formula; symmetry; system; theory; remark; result
Mg2CdHgZn4Te8; Amm2; -; GGA-PBEsol; -; CBM effective mass 0.09 m₀
ScPd4As2; P42/mnm; (001) surface, 6.0 Å film; r²SCAN; -; "mean NN distance 2.514 Å; slab thickness d between the centres of the outermost atoms 4.119 Å; min. internuclear distance 2.461 Å"
YAgPd6O8; Pm-3; -; PBE0; -; "theoretical maximum bandgap in the neighbourhood of the Fermi energy 1.254 eV; theoretical E_gap (HOMO-LUMO) 1.254 eV"
YScPt2 (1 1 0) surface; Fm-3m; 9.5 Å film; r2SCAN+SOC; -; surface formation energy 1.06 J m⁻²
Hf4Ni3P8; P-4m2; Zr substituting for Hf (10-fold site), 12.5% Zr; GGA-PBEsol; -; N(E) within ~0.4 eV of EF 0.412 states/eV per atom
ICl; Cm; neutral I vacancy (next to 1 Cl and 1 I), 32-atom cell; r2SCAN+D4; -; "net μ_spin per cell 0.968 μB; maximum local spin moment 0.136 μB"
Ba4SbTe2Cl (1 0 0) surface; I4/mmm; 13.7 Å film; N12; -; electron affinity 2.18 eV
HfNb3WC5; R3m; Zr substituting for Hf, 1 in 4; GGA-PBEsol; doubtful: the cells may differ in a second way, such as a distortion that only some of them made, so their differences needn't come from the stated change; N(E) within ~0.4 eV of EF 0.332 states/eV per atom